| crystal | functional | static dielectric constant | measured |
|---|---|---|---|
| beta-dipotassium chromate | DFT-r2SCAN | 7.2 | static permittivity = 7.3 (298 K, at 60 MHz) |